DFT results

Task: estimate the r2SCAN shifted to the HSE06 gap result for SrCu2GeSe4 in Ama2.
Answer: n$_{∞}$ 2.72, high-frequency dielectric constant 7.41, refractive index n (λ = 589 nm) 3.24, birefringence in the long-wavelength limit 0.171, refractive-index anisotropy at 589 nm 0.401 and photon energy hν at the 1 per micron onset of direct absorption 1.90 eV

Task: estimate the DFT (r2SCAN) result for orthorhombic RbBeAsO$_{4}$ in Pna2$_{1}$, no. 33.
Answer: energy offset between the first and second valence bands 0.07 eV

Q: What does r2SCAN+rVV10 shifted to the HSE06 gap give for monoclinic C$_{5}$H$_{2}$N$_{2}$O$_{6}$U in C2/c, no. 15?
A: The photon energy hν at the 1 per micron onset of direct absorption is 3.62 eV, the calculated E$_{onset}$ − E$_{g}$ is 0.00 eV, the photon energy hν at the 10 per micron onset of direct absorption is 4.44 eV, the α at 589 nm (direct transitions only) is 0.00 per μm and the ideal solar cell efficiency for a 0.5 μm thick absorber with direct absorption only is 0.8 %.

Q: What does DFT (r2SCAN) give for monoclinic MgAg$_{4}$In in C2/m, no. 12?
A: The closest Ag–Ag contact distance is 2.87 angstrom, the d$_{NN}$(Mg–Ag) is 2.88 angstrom and the d$_{NN}$(Ag–In) is 2.89 angstrom.

Q: What does DFT (r2SCAN) give for cubic Ca$_{2}$MgAl in Fm-3m, no. 225?
A: The reflectivity at 450 nm is 66 %, the reflectivity at 550 nm is 63 %, the reflectivity at 633 nm is 55 % and the reflectivity at 650 nm is 55 %.

Q: What does DFT (r2SCAN) give for monoclinic Ta$_{6}$CoRu$_{5}$ in C2/m, no. 12?
A: The plasma energy is 2.71 eV, the √⟨v_F²⟩ is 2.79 ×10⁵ m/s, the product of resistivity and mean free path is 21.4 ×10⁻¹⁶ Ω m², the minimum plasma frequency is 2.22 eV, the maximum plasma frequency is 3.25 eV and the figure of merit ρλ along the optimal transport axis is 14.6 ×10⁻¹⁶ Ω m².

Q: What does hybrid DFT (HSE06) give for monoclinic Na$_{3}$U$_{2}$TaN$_{6}$ in C2/m, no. 12?
A: The calculated minimum direct band gap is 2.33 eV.

Q: What does DFT (r2SCAN) give for monoclinic Zr$_{2}$PdGe$_{2}$ in C2/m, no. 12?
A: The elastic modulus c$_{46}$ is 9.3 GPa.